Simulation summary

Calculations on S atom adsorption on the (111) surface of Ni (Fm$\bar{3}$m) (unreconstructed stepped (332) surface with 11.3 Å wide terraces separated by close-packed, {111}-microfaceted B steps, one S every 7.3 Å along the step direction) with GGA-PBEsol (remark: not checked against measurements) yield a binding energy to the step (from its best terrace site to its best step site, positive if it gathers at steps) of 0.46 eV, a change in the step energy per length (on moving the S from the terrace to the step) of -62 meV/Å, a log10 of the ratio of its best step site's occupancy to its best terrace site's (dilute Boltzmann estimate at 25 °C) of 7.7, a log10 of the ratio of its best step site's occupancy to its best terrace site's (dilute Boltzmann estimate at 200 °C) of 4.8 and a log10 of the ratio of its best step site's occupancy to its best terrace site's (dilute Boltzmann estimate at 400 °C) of 3.4.

With rev-vdW-DF2, we obtain for AlI$_{4}$ adsorbed at the Al-terminated γ-TiAl(110) surface a net Bader charge on the adsorbate of -1.94 e, a work function change on adsorption (one adsorbate per 1.37 nm²) of 0.04 eV and a highest harmonic wavenumber of the adsorbate of 297 cm-1.

With HSE06 on r2SCAN geometries, we obtain for an O atom (neighbours Ga at 1.87 Å (which has 4 O), Ga at 1.88 Å (4 O), Ga at 1.89 Å (4 O); 2.96 Å from the defect) at an O vacancy holding one H (charge 0; as H on metal; the missing O was bonded to 2 Ga and 1 Zn; nearest metals Ga at 1.8 Å, Zn at 2.0 Å, Ga at 2.2 Å, Ga at 2.6 Å and Ga at 2.8 Å) in amorphous Ga-Zn oxide (Ga:Zn = 5:1) (remark: a learned potential made the glass; this form is never the stable one in HSE06) a net s spin on the atom (in its PAW sphere) of 0.011 electrons and a net p spin on the atom (in its PAW sphere) of 0.032 electrons.

Calculations on monoclinic P21/c ZrO$_{2}$ co-doped with Sc (3.12%) and Ta (3.12%) on the cation sublattice (relaxed lattice parameters and positions (zero stress), one Zr$_{30}$ScTaO$_{64}$ SQS, no configurational averaging) with r2SCAN+rVV10 (remark: not checked against measurements) yield a Hill bulk modulus of 170 GPa and a Hill shear modulus of 93 GPa.

With r2SCAN on r2SCAN+rVV10 geometries, we obtain for a freestanding ($\bar{1}$11)-oriented monoclinic ZrO$_{2}$ (P21/c) thin film with a thickness of 6 cation layers (each surface carrying 2 added H$_{2}$O per 44 Å²) (remark: not checked against measurements) an energy relative to the bulk monoclinic (P21/c) phase and free H2O at 0 K of 46.7 meV per cation.

With r2SCAN ΔSCF on r2SCAN+rVV10 geometries, we obtain for a surface Zn atom (bonded to 3 O, and to Xe of the adsorbate; 1.9 Å below the adsorbate-free surface's top heavy atom) beside reacted XeF2 (split into Xe (on Zn) and 2 × F (on Ga)) on bare, unpassivated amorphous InGaZnO$_{4}$ (surface concentration Γ = 0.86 nm⁻²) (remark: its lab check passed, but had no case like this; one small patch, and a learned potential made the glass; its calibration, in a metal, may not carry over; other products may be lower) a core-level Zn 2p3/2 binding energy (from the vacuum level of the adsorbate-free surface, calibrated to one measured line) of 1027.74 eV.

Calculations on Pb on Al's site in wurtzite AlN (P63mc) (charge +1) with HSE (remark: from a small supercell, whose images affect the defect strongly) yield an on-site force constant of Pb (softest direction) of 23.6 eV/Å², an on-site force constant of Pb (intermediate direction) of 25.7 eV/Å² and an on-site force constant of Pb (stiffest direction) of 25.7 eV/Å².

Calculations on the gas-phase dissociation TeH(OSiMe3)⁻ → TeH + OSiMe3⁻ with ωB97M-V//ωB97X-D3(BJ) (remark: not checked against measurements) yield a dissociation energy at 0 K of 0.75 eV.

Calculations on the band of the twist of NH2 bonded to two Si (mixed with the Mo-N stretch of N bonded to Mo and Si; one mode per cell) at the reacting site before the step N-MoF5* + NH3 → N-MoF4(NH2)* + HF (earlier: MoF6 binds at N-H and loses F as HF; one surface proton had also moved) on β-phase Si$_{3}$N$_{4}$ (0001) surface with areal densities of 6.0 NH$_{2}$/nm² and 6.0 NH/nm² (computational cell 1.5 nm² in area) with r2SCAN+rVV10 (remark: not checked against measurements) yield an infrared intensity (per cell, field normal to the surface) of 46 km/mol.

With r2SCAN-D4/SMD//B3LYP-D4 with no outer waters, we obtain for the conversion of [Sn(H$_{2}$O)$_{5}$]²⁺ to [Sn(C$_{3}$H$_{4}$N$_{2}$)(H$_{2}$O)$_{3}$]²⁺ in water with uptake of one C$_{3}$H$_{4}$N$_{2}$ and loss of 2 H$_{2}$O (ligand, in any protonation state: pyrazole) (remark: the same calculation in ωB97M-V/SMD missed its lab check; the method's mean absolute error on like measurements is 8.8 log units) a log10 of the binding constant at 25 °C of 1.5.

With r²SCAN, we obtain for a Ga atom (bonded to 4 O; 2.58 Å from the defect) at interstitial H (charge -1; as a hydroxyl; nearest metals Ga at 2.5 Å, Ga at 2.6 Å, Ga at 2.6 Å, In at 2.9 Å and In at 2.9 Å) in amorphous 2:3:1 indium-gallium-zinc oxide (remark: not checked against measurements; a learned potential made the glass; it may ionize in a larger cell; metals trap two of the electrons, and in HSE06 such forms are almost never as stable as charge +1; without the cell's charged background, about 0.2 eV higher per unit of positive charge; with the core hole its sign may differ) an initial-state Ga 1s binding-energy shift (relative to its element's mean in the defect-free film) of -0.08 eV and an initial-state Ga 1s binding-energy shift (relative to the same atom without the defect) of 0.02 eV.

Calculations on arsenic substituting for hafnium (As$_\text{Hf}$) in monoclinic HfO$_{2}$ (q = -1) with r²SCAN (remark: such values missed their lab check, which had only other elements) yield an initial-state Hf 4f binding-energy shift from the perfect crystal (one atom 3.1 Å from the defect's centre) of -0.03 eV, an initial-state Hf 4f binding-energy shift from the perfect crystal (one atom 3.4 Å from the defect's centre, the lower in value of 2 sorts there) of -0.21 eV, an initial-state Hf 4f binding-energy shift from the perfect crystal (one atom 3.4 Å from the defect's centre, the higher in value of 2 sorts there) of -0.14 eV, an initial-state Hf 4f binding-energy shift from the perfect crystal (mean over 2 atoms 3.6 Å from the defect's centre) of -0.32 eV and an initial-state Hf 4f binding-energy shift from the perfect crystal (one atom 3.7 Å from the defect's centre) of -0.09 eV.

With optB88-vdW//r2SCAN+rVV10, we obtain for triethylaluminium adsorbed on amorphous SiO2 with 4.1 OH per nm² (1.45 nm² cell) (remark: not checked against measurements; one patch of a glass that a learned potential made; the slab has a lower form) a molecular adsorption energy (negative if bound) of -1.23 eV.

Calculations on Ge (Fd$\bar{3}$m) (strained along the (111) plane normal, no lateral cell relaxation) with r²SCAN yield a volume change (at 1.2% tensile strain) of 1.2 %, a volume change (at 3% tensile strain) of 3.0 %, a volume change (at 6% tensile strain) of 6.0 %, a volume change (at 9% tensile strain) of 9.0 %, a volume change (at 12% tensile strain) of 12.0 % and a volume change (at 15% tensile strain) of 15.0 %.

Calculations on 1-dimethylamino-2-propanol adsorbed on hydroxylated α-Al2O3(0001), with 15.3 bridging OH per nm² (molecularly adsorbed at 0.73 per nm²) with rev-vdW-DF2//r2SCAN+rVV10 (remark: not checked against measurements) yield an adsorption energy (negative if bound) of -0.98 eV.

With binary-encounter-Bethe (BEB) theory on Hartree-Fock orbitals with an ωB97M-V threshold, we obtain for gaseous GeOBr2 (name: dibromooxogermanium) (remark: not checked against measurements) a total electron-impact ionization cross section at 100 eV of 11.2 Å², a total electron-impact ionization cross section at 200 eV of 8.69 Å², a total electron-impact ionization cross section at 500 eV of 5.00 Å² and a total electron-impact ionization cross section at 1000 eV of 3.00 Å².

With RPBE//r2SCAN+rVV10, we obtain for the reaction Zn(acac)2* → Zn(acac)2(g) at the added Zn atom (originally bonded to 5 F) on ZnF$_{2}$(110) with a single extra ZnF$_{2}$ formula unit (periodic surface cell, 1.65 nm² in area) (remark: not checked against measurements) a desorption energy of the etch product of -0.40 eV.

Calculations on thermal atomic layer deposition of Rh on Rh(211) from Rh(acac)(CO)$_{2}$ and N$_{2}$H$_{4}$, with the metal precursor dosed first (doses: 10 Pa for 2 s then 100 Pa for 10 s, with 5 s purges, acac: acetylacetonate) with a mean-field microkinetic model on r2SCAN+rVV10//rev-vdW-DF2 (worse than guessing on published processes) (remark: this model missed its lab check; every site acts as a step edge in the model; the precursor already loosens a ligand as it lands; the model has no sink for the precursor's carbon, so any that stays limits growth; the slab's lower magnetic state isn't used; self-limited growth, with solid C favoured) yield a net Rh growth per cycle (200 °C) of 2.1 atoms/nm².

With HSE, we obtain for a defect pair of a substitutional carbon dopant and a hydrogen interstitial defect (C$_\text{Si}$–H$_\text{i}$) in diamond cubic Si (total spin moment of 0 μB in the +1 charge state and 1 μB in the 0 charge state) (remark: other motions may carry the capture; such barriers missed their lab check, and real ones can be far lower) a Marcus capture barrier (electron capture at charge +1) of 1.78 eV.

With r2SCAN on r2SCAN+rVV10 geometries, we obtain for intact adsorbed (benzene)(1,3-cyclohexadiene)ruthenium on bare Mo(110) slab (surface concentration Γ = 0.89 nm⁻²) (remark: partly dissociated, with a bond stretched by over 18%) a work function with the adsorbate of 3.31 eV.

Calculations on a single Y atom adsorbed on a suspended h-BN monolayer with r2SCAN+rVV10 (remark: not checked against measurements) yield a binding energy of the free neutral atom to the sheet (positive if bound) of 0.67 eV.

With ωB97X-D3(BJ), we obtain for gaseous Mo(SiH3)(OH)Cl3 a dipole moment of 3.11 D.

With rev-vdW-DF2, we obtain for IrF$_{6}$* on NH-precovered Ir(111), 5.8 NH nm⁻² (slab area 1.03 × 10⁻¹⁴ cm² per cell) (remark: this method missed its lab check on clean surfaces; the layer rearranges into a higher form than its reference, and a lower one may exist) an adsorption energy (negative if bound) of -3.28 eV and a change in adsorption energy from the clean surface (positive if weaker) of -0.94 eV.

Calculations on WCl$_{2}$Br$_{3}$⁺ → Cl⁺ + WClBr$_{3}$ in the gas phase with ωB97M-V//ωB97X-D3(BJ) (remark: not checked against measurements; far from the other functionals) yield a dissociation energy at 0 K of 6.96 eV.